With LAK ΔSCF on r²SCAN geometries, we obtain for an In atom (with a share of the trapped electrons; neighbours O at 2.11, 2.16, 2.26 and 2.28 Å; nearest metal In at 2.72 Å; 4.43 Å from the defect) at interstitial H (charge -1; as a hydroxyl; nearest metals Ga at 2.3 Å, In at 2.5 Å, In at 2.5 Å, In at 2.8 Å and Ga at 2.9 Å) in amorphous phase of In-Ga-Zn-O with 3:1:1 cation stoichiometry (remark: not checked against measurements; a learned potential made the glass; it may ionize in a larger cell; metals trap two of the electrons, and in HSE06 such forms are almost never as stable as charge +1; includes a lasting rearrangement of the glass; without the cell's charged background, about 0.2 eV higher per unit of positive charge) a core-level In 3d binding-energy shift (relative to its element's mean in the defect-free film) of -0.45 eV.
Calculations on a shorted ZrO2-based FeCAP (Pca21 phase, (001) orientation) with CoSi2(001) electrodes terminated by silicon (8-cation-layer film, CaF2-type CoSi2 electrodes strained to the film's lattice, monodomain, sharp interfaces, polarization referenced to the cubic fluorite phase) with RPBE on r²SCAN+rVV10 geometries (remark: not checked against measurements) yield an out-of-plane electric field in the film (negative if it opposes the polarization) of -0.1 MV/cm.
Calculations on the product complex of the gas-phase silylation Ru(C2H5)Cp(CO)2 + SiH4 → Ru(C2H5)(SiH3)(CO)2 + CpH (spin multiplicity 1) with ωB97X-D3(BJ) yield a Ru-C distance (bond that the reaction breaks) of 2.17 Å, a Ru-C Mayer bond order (bond that the reaction breaks) of 2.00, a H-Si distance (bond that the reaction breaks) of 5.40 Å, a H-Si Mayer bond order (bond that the reaction breaks) of 0.00, a Ru-Si distance (bond that the reaction forms) of 2.40 Å and a Ru-Si Mayer bond order (bond that the reaction forms) of 0.74.
Calculations on the gas-phase reaction Nb(NtBu)(OiPr)3 → Nb(NtBu)(OH)(OiPr)2 + propene with ωB97M-V//PBE0-D3(BJ) (remark: not checked against measurements) yield an activation enthalpy at 298 K (one step) of 262.2 kJ/mol, a Gibbs energy of activation at 298 K and 1 bar (one step) of 257 kJ/mol, a Gibbs energy of activation at 500 K and 1 bar (one step) of 253 kJ/mol and a Gibbs energy of activation at 700 K and 1 bar (one step) of 250 kJ/mol.
Calculations on bis(cyclopentadienyl)dihydridomolybdenum adsorbed on a full inhibitor layer of butanethiol (bound by BuSH → C4H9S* + ½ H2; 5.9 per nm²) on clean (110) surface of molybdenum (cell footprint 1.54 nm², gas pressure set to 10 Pa) with transition-state theory on optB88-vdW//r²SCAN+rVV10 (remark: not checked against measurements; with estimated vibrations) yield a log10 of the equilibrium fractional coverage by the intact molecule, ignoring reactions (250 °C) of -8.9.
With HSE06 on r²SCAN+rVV10 geometries, we obtain for wurtzite-type GaN with magnesium substituted on 8.33% and titanium on 8.33% of the cation sites (fully relaxed, one Ga40Mg4Ti4N48 SQS, uniform switching through the layered hexagonal (P6_3/mmc) structure) a calculated band gap (at the transition state) of 2.7 eV.
With DD-PBE0 on HSE06 geometries, we obtain for oxygen-site carbon (C_O) in ferroelectric orthorhombic hafnium(IV) oxide (charge +1, spin 1/2, on the O site with 4 Hf at a mean 2.18 Å, about C1 symmetry, nucleus: C with 1 O at 1.44 Å and 4 Hf at 2.22 to 2.51 Å, part of the defect and with the most spin) (remark: the electron may be partly the host's own) an isotropic ¹³C hyperfine coupling a of 52.5 MHz, an axial ¹³C hyperfine coupling b (A∥ = a + 2b) of 62.8 MHz and a net spin on the atom (in its Voronoi cell) of 0.641 electrons.
Calculations on the reaction CH3N(CH2)CH2C(CH2)O* + O* → CH2N(CH2)CH2C(CH2)O* + OH* on Cu(111) with harmonic transition-state theory on RPBE//rev-vdW-DF2 yield a log10 of the forward rate constant in s⁻¹ (200 °C, per site at unit coverages) of 10.7, a log10 of the forward rate constant in s⁻¹ (300 °C, per site at unit coverages) of 11.3, a log10 of the forward rate constant in s⁻¹ (400 °C, per site at unit coverages) of 11.7 and a log10 of the backward rate constant in s⁻¹ (300 °C, per site at unit coverages) of 9.6.
Calculations on Al(C2H5)2Cl(a) → Al(C2H5)2(a) + Cl(a) on RhAl(110)-Al/Rh with rev-vdW-DF2 (remark: this method puts whole depositions too far uphill) yield a reaction energy (each species adsorbed separately) of 0.07 eV.
With ωB97M-V/C-PCM//B3LYP-D4, we obtain for the aqueous cleavage of the Si-H bond of Si(SiH3)(CH3)(OH)-H (a cluster model of silicon with carbon) by F⁻ (3 additional explicit H₂O, etchant at 1 mol L⁻¹, associative reaction path) (remark: this method missed its lab check) a Gibbs energy barrier at 25 °C (largest rise from the reactants or any minimum reached first) of 74.1 kJ/mol and a log10 of the Eyring rate per bond in s⁻¹ (25 °C, 1 mol/L of etchant) of -0.2.
With HSE06 on r²SCAN+rVV10 geometries, we obtain for Mn-substituted polar orthorhombic ZrO2 with Mn on 9.38% of cation sites and 4.69% of the O sites vacant to compensate it (no applied stress, one quasirandom Zr29Mn3O61 supercell, single-domain homogeneous reversal, Pbcm-mediated, O crossing from one side of the cation planes to the other) (remark: not checked against measurements; a more distorted form of the stress-free polar phase is lower) a switching barrier of 169.1 meV per formula unit.
Calculations on carborundum (space group P63mc) (4H structure, (11-20)[0001] shear strain applied, other strain components free to relax) with PBEsol (remark: not checked against measurements; in r2SCAN an instability sets in before the peak; the crystal gives way abruptly) yield an engineering shear strain at the peak stress of 35 %.
With B2GP-PLYP-D3(BJ)//ωB97X-D3(BJ), we obtain for the loss of Cl⁻ from PtOCl2 on gas-phase electron attachment to leave neutral PtOCl (remark: not checked against measurements; a ground state's spin is unsure) a thermochemical threshold energy at 0 K of -1.32 eV.
With r²SCAN+rVV10, we obtain for Al in place of Hf paired with a vacancy of O at the 180° domain wall on (010) in polar orthorhombic (Pca21) HfO2 (with the tetragonal pattern reversed and the polar layers in register, which is locally Pbca, charge +1, defect at (0, 0, 0) and (0.25, -0.25, -0.25) of the non-polar parent's cell, 3-fold O site, one defect per 53 Å² of wall) (remark: not checked against measurements; uncorrected for its images' field, which can attract the wall) a binding energy to the wall (positive if they attract) of -0.020 eV and a size of its energy difference between the two domains of 0.330 eV.
With PBEsol, we obtain for the band of the less bonded N-H stretch of hydrogen-bonded NH2 bonded to Ga (3 modes per cell) on GaN(0001) slab with its topmost Ga atoms present as 75% Ga–NH2 and 25% Ga–NH3 (slab model with a cell area of 1.0 nm²) (remark: not checked against measurements; the slab has an unscreened polarization field; rough, from few k-points) an infrared intensity (per cell, summed over both in-plane directions) of 210 km/mol.
Calculations on an In atom (bonded to 5 O; 2.36 Å from the defect) at an O vacancy (charge +2; the missing O was bonded to 1 In, 1 Ga and 2 Zn; nearest metals Zn at 1.9 Å, In at 2.4 Å, Zn at 2.8 Å, Ga at 2.8 Å and Ga at 3.6 Å) in amorphous phase of In-Ga-Zn-O with 2:1:1 cation stoichiometry with r²SCAN (remark: not checked against measurements; a learned potential made the glass; includes a lasting rearrangement of the glass; without the cell's charged background, about 0.2 eV higher per unit of positive charge; with the core hole its sign may differ) yield an initial-state In 1s binding-energy shift (relative to its element's mean in the defect-free film) of 0.55 eV and an initial-state In 1s binding-energy shift (relative to the same atom without the defect) of 0.25 eV.
With r²SCAN-D4//ωB97X-D3(BJ), we obtain for the electron-attachment-induced fragmentation of vapor-phase CoClBr into CoBr⁻ and neutral Cl (remark: not checked against measurements; a ground state's spin is unsure) a thermochemical threshold energy at 0 K of 2.69 eV.
Calculations on interstitial Mg in NiSi (space group Pnma) with PBEsol on r²SCAN geometries (remark: not checked against measurements; it pushes an atom of Ni off its site) yield a solution energy (against bulk Mg) of 3.01 eV.
Calculations on a free-standing 0.32 nm thick (11-20) film of Pd2Si (space group P-62m) (5 atomic layers, unlike faces with the top one Pd-terminated and cut 0.44 Å above the next Pd layer) with PBEsol on rescaled r²SCAN geometries (remark: not checked against measurements) yield an excess energy over the bulk crystal (0 K) of 0.935 eV/atom and an excess energy per nominal surface area (0 K) of 1.74 J/m².
With rev-vdW-DF2, we obtain for an ordered monolayer of the alkyne C14H26 (Si-H* + R-C≡CH → Si-CH=CHR*, R = dodecyl) on H/Si(111) (1 ML, on-top sites) (3.13 molecules per square nanometre, with 2 in the computational cell) (remark: this kind of calculation missed its lab check; such changes were mostly too negative) a change in work function on coating (the step in the vacuum level, with no band bending) of -0.86 eV.
With r²SCAN-D4//ωB97X-D3(BJ), we obtain for the gas-phase dissociative ionization e⁻ + SiMe3(OEt) → SiMe3 + OEt⁺ (rearranged) + 2 e⁻ (remark: not checked against measurements) a thermochemical threshold energy at 0 K of 11.12 eV.
Calculations on the reaction IrH(CO)4(g) + 9/2 O3(g) → Ir(s) + 4 CO2(g) + 9/2 O2(g) + 1/2 H2O(g) with ωB97M(2) with measured sublimation enthalpies (remark: the same calculation in ωB97M-V missed its lab check) yield a reaction enthalpy at 298 K of -18.90 eV.
Calculations on wurtzite-type AlN with zinc substituted on 6.25% and molybdenum on 2.08% of the cation sites (zero pressure, one Al44Zn3MoN48 SQS) with r²SCAN+rVV10 yield a static permittivity perpendicular to c (at fixed strain) of 8.39 and a static permittivity along c (at fixed strain) of 10.39.
Calculations on the band of the umbrella of GeH3 bonded to Si (2 modes per cell) at the reacting site after the step Ge2H6(g) → GeH3* + GeH3* (at the two atoms of one dimer (bare Si and bare Si)) on H/Si0.25Ge0.75(001)-(2×1) (covered except at the reacting site) (slab model with a cell area of 2.5 nm²) with r²SCAN+rVV10 (remark: not checked against measurements; this method's intensities are noisy on Si and Ge, and weak ones by twofold or more; the product may have lower forms) yield an infrared intensity (per cell, field normal to the surface) of 150 km/mol.
Calculations on monoclinic (P21/c) Hf0.5Zr0.5O2 with Gd on 6.25% of the cation sites and compensating vacancies on 1.56% of the O sites (clamped to the polar phase's (001) plane at -1% biaxial strain, in its own lowest orientation, one quasi-random Hf15Zr15Gd2O63 cell) with r²SCAN+rVV10 yield a density of 8.063 g/cm³ and an effective polar phonon frequency of 354 cm-1.
With r²SCAN, we obtain for an O atom (bonded to 1 In and 3 Zn; 3.35 Å from the defect) at interstitial H (charge +1; as a hydroxyl; nearest metals Zn at 2.3 Å, Zn at 2.6 Å, Zn at 2.6 Å, Zn at 2.7 Å and Ga at 2.8 Å) in amorphous InGaZnO4 (remark: not checked against measurements; a learned potential made the glass; without the cell's charged background, about 0.2 eV higher per unit of positive charge; with the core hole its sign may differ) an initial-state O 1s binding-energy shift (relative to its element's mean in the defect-free film) of 0.28 eV and an initial-state O 1s binding-energy shift (relative to the same atom without the defect) of 0.07 eV.
Calculations on the reaction Ag* + Cl* + 2 PMe3(g) → Ag vacancy + AgCl(PMe3)2(g) at a top Ag atom (originally bonded to 4 Cl) on (100) surface of AgCl (in-plane supercell area: 1.81 nm2) with ωB97M-V//r²SCAN+rVV10 (remark: not checked against measurements; the whole slab distorted, so it may not be the real surface) yield an overall reaction energy per atom removed of 0.68 eV.
With r²SCAN+rVV10, we obtain for Si-doped antipolar orthorhombic Pbca ZrO2 with 6.25% of the cation sites occupied by Si (film constrained in plane to the (001) net of the polar phase, biaxially strained by +2%, own lowest-energy orientation, alloy modeled by one Zr30Si2O64 SQS) (remark: not checked against measurements) a shortest edge of the pseudocubic cell of 4.935 Å, a middle edge of the pseudocubic cell of 5.150 Å and a longest edge of the pseudocubic cell of 5.412 Å.
Calculations on a single gas-phase pair of neutral Zr and I atoms (lowest state found, V(r)/(Z_1Z_2e²/4πε_0r)) with scalar-relativistic r²SCAN (remark: not checked against measurements; r2SCAN's free Zr atom has a configuration that isn't the lowest in CCSD(T)) yield a screening function (1.8 Å apart) of 0.000611, a screening function (2 Å apart) of 0.000161, a screening function (2.2 Å apart) of -9.25e-05 and a screening function (2.4 Å apart) of -0.000230.
Calculations on the gas-phase reaction Al(NMe2)2 → Al(NMe2) + NMe2 with ωB97M-V//PBE0-D3(BJ) (remark: not checked against measurements) yield a bond dissociation enthalpy at 298 K of 178.1 kJ/mol, a Gibbs energy of reaction at 298 K and 1 bar of 127 kJ/mol, a Gibbs energy of reaction at 500 K and 1 bar of 92 kJ/mol and a Gibbs energy of reaction at 700 K and 1 bar of 57 kJ/mol.
With scalar-relativistic CCSD(T), we obtain for a single gas-phase pair of neutral Ni and Pb atoms (lowest potential curve found, separated-atom asymptote set to zero) (remark: not checked against measurements; lacks spin-orbit coupling, which matters here) an interaction energy (1 Å apart) of 193.1 eV, an interaction energy (1.1 Å apart) of 122.4 eV, an interaction energy (1.5 Å apart) of 19.03 eV, an interaction energy (1.6 Å apart) of 11.04 eV, an interaction energy (1.8 Å apart) of 2.579 eV and an interaction energy (2 Å apart) of -0.780 eV.
Calculations on AuCd-type PtMo (single-crystalline, (111) top surface, I ∥ [1-10], specularity parameter p = 0 at all surfaces) with r²SCAN + a Boltzmann size-effect model (remark: not checked against measurements; its bulk resistivity comes from a calculation that missed its lab check) yield a square-wire resistivity at 295 K (5 nm wide) of 32.4 μΩ cm, a square-wire resistivity at 295 K (10 nm wide) of 23.7 μΩ cm and a square-wire resistivity at 295 K (20 nm wide) of 19.3 μΩ cm.